Task: estimate the DFT (r2SCAN) result for a (100)-oriented surface of Mn₃AuN (#221).
Answer: specific surface energy 1.51 J m⁻²

Task: estimate the DFT (r2SCAN) result for the (0001) surface of ScMgIn (P3m1) (another cut).
Answer: specific surface energy 0.99 J m⁻²

Q: What does DFT (r2SCAN) give for the (10-13) surface of NiCuZn3Sb3 (P3m1) (no spin)?
A: The specific surface energy is 0.71 J m⁻².

Task: estimate the DFT (r2SCAN) result for a (100)-oriented surface of Ta₂NbAu (#40).
Answer: specific surface energy 2.50 J m⁻²

Task: estimate the DFT (r2SCAN) result for a (111)-oriented surface of Cu3Au-type ZrIr₃.
Answer: specific surface energy 2.59 J m⁻²

Q: What does DFT (r2SCAN) give for the (11-21) surface of ZrMoP (P-62m)?
A: The specific surface energy is 2.24 J m⁻².

Q: What does DFT (r2SCAN) give for the (10-10) surface of Ni2ZnAl2 (P-3m1) (no spin)?
A: The specific surface energy is 1.73 J m⁻².

Task: estimate the DFT (r2SCAN) result for a (101̄0)-oriented surface of hcp technetium.
Answer: specific surface energy 2.74 J m⁻²

Task: estimate the DFT (r2SCAN) result for a (112)-oriented surface of Cu₃Al (#139).
Answer: specific surface energy 1.49 J m⁻²

Q: What does DFT (r2SCAN) give for a (010)-oriented surface of ScMgAl (#65)?
A: The specific surface energy is 1.09 J m⁻².

Q: What does DFT (PBE) give for a (311)-oriented surface of ZB indium(III) arsenide?
A: The specific surface energy is 0.57 J m⁻².
Experiment gives InAs (F-43m) a surface energy of 0.43 J/m² (single crystal, (110) face, indentation).

Q: What does DFT (r2SCAN) give for the (112) surface of D022 VPd3 (I4/mmm)?
A: The specific surface energy is 1.69 J m⁻².

Q: What does DFT (r2SCAN) give for a (100)-oriented surface of beta-brass (CuZn) (#221)?
A: The specific surface energy is 1.60 J m⁻².

Q: What does DFT (r2SCAN) give for a (221)-oriented surface of L12 TaIr₃?
A: The specific surface energy is 3.23 J m⁻².

Q: What does DFT (r2SCAN) give for a (101̄1)-oriented surface of IrB (iridium monoboride) (#194)?
A: The specific surface energy is 1.98 J m⁻².

Task: estimate the DFT (r2SCAN) result for a (111)-oriented surface of C15 CeOs₂ (another cut).
Answer: specific surface energy 2.10 J m⁻²

Task: estimate the DFT (r2SCAN) result for a (100)-oriented surface of LaMgAl (#62).
Answer: specific surface energy 1.03 J m⁻²

Task: estimate the DFT (r2SCAN) result for a (101̄0)-oriented surface of Cu₂Al₃ (#164).
Answer: specific surface energy 1.20 J m⁻²

Q: What does DFT (r2SCAN) give for a (110)-oriented surface of W₄CoSi (#97)?
A: The specific surface energy is 3.20 J m⁻².

Task: estimate the DFT (r2SCAN) result for a (011̄2)-oriented surface of Ta₂GaC (#160).
Answer: specific surface energy 2.16 J m⁻²

Q: What does DFT (r2SCAN) give for a (101̄0)-oriented surface of NiCu₆Sn₂ (#156) (no spin)?
A: The specific surface energy is 1.16 J m⁻².

Task: estimate the DFT (r2SCAN) result for a (001)-oriented surface of Ti₄ReAl₃ (#139).
Answer: specific surface energy 1.84 J m⁻²

Q: What does DFT (r2SCAN) give for a (111)-oriented surface of CrB-type ZrPt?
A: The specific surface energy is 1.63 J m⁻².

Task: estimate the DFT (r2SCAN) result for a (0001)-oriented surface of Li₅Nd₄LuSe₂S₈ (#166) (another cut) (remark: may be polar).
Answer: specific surface energy 1.02 J m⁻²

Q: What does DFT (r2SCAN) give for the (100) surface of L12 LaTl3 (Pm-3m)?
A: The specific surface energy is 0.72 J m⁻².

Q: What does DFT (r2SCAN) give for the (10-10) surface of HfZrP (P63mc) (another cut) (remark: perhaps lowered by a distortion)?
A: The specific surface energy is 1.49 J m⁻².

Task: estimate the DFT (r2SCAN) result for a (100)-oriented surface of L12 Mg₃In (#221).
Answer: specific surface energy 0.80 J m⁻²

Task: estimate the DFT (r2SCAN) result for a (100)-oriented surface of Nb₃Ru₅B₂ (#127).
Answer: specific surface energy 2.99 J m⁻²

Q: What does DFT (r2SCAN) give for a (101̄0)-oriented surface of RuB (ruthenium monoboride) (#194)?
A: The specific surface energy is 2.21 J m⁻².

Task: estimate the DFT (r2SCAN) result for a (0001)-oriented surface of Re₂Pd (#164).
Answer: specific surface energy 1.48 J m⁻²

Q: What does DFT (r2SCAN) give for a (0001)-oriented surface of LuPtP (#187)?
A: The specific surface energy is 1.69 J m⁻².

Task: estimate the DFT (r2SCAN) result for a (111)-oriented surface of NbOs₂Ir (#123).
Answer: specific surface energy 2.73 J m⁻²